First-principles data

Q: What does r2SCAN+rVV10 give for Si2H6 adsorbed on bare Pd(111) (coverage 0.95 per nm², reacted: split into 2 × SiH (on Pd) and 4 × H (on Pd), 4 Si-H and 1 Si-Si bonds opened)?
A: The work function change on adsorption is -0.46 eV.

Task: estimate the rev-vdW-DF2 result for Al(N(CH3)2) adsorbed on Al/Cu-terminated η2-CuAl(001) (axes b < c < a).
Answer: work function change on adsorption (one adsorbate per 1.23 nm²) -0.39 eV and highest harmonic wavenumber of the adsorbate 3008 cm-1

Task: estimate the r2SCAN+rVV10 result for (benzene)(1,3-cyclohexadiene)ruthenium adsorbed on bare β-Mo2N(001) (coverage 0.69 per nm², intact) (remark: partly dissociated, with a bond stretched by over 18%; the surface is metastable, as it has a lower form).
Answer: work function change on adsorption -0.38 eV

Task: estimate the rev-vdW-DF2 result for CH$_{2}$CCHCCH adsorbed on the Al/Ir-terminated (110) surface of IrAl precovered with Al at 11.7 nm⁻² (periodic surface cell of 1.02 square nanometres) (remark: the surface itself rearranges; an adsorbed state may be short-lived).
Answer: work function change on adsorption -0.34 eV and highest harmonic wavenumber of the adsorbate 3010 cm-1

Task: estimate the rev-vdW-DF2 result for MoF6 adsorbed on Si-terminated tetragonal MoSi2(112) precovered with 19.4 Mo per nm² (1.24 nm² cell) (remark: an adsorbed state may be short-lived).
Answer: work function change on adsorption 1.08 eV

Task: estimate the rev-vdW-DF2 result for TiCpCl3 adsorbed on Al-terminated Al3Ti(110) precovered with 7.1 CH3 per nm² (periodic surface cell of 1.4 square nanometres) (remark: an adsorbed state may be short-lived; the layer has a lower arrangement that the search missed; the layer is metastable).
Answer: work function change on adsorption -0.32 eV and highest harmonic wavenumber of the adsorbate 3169 cm-1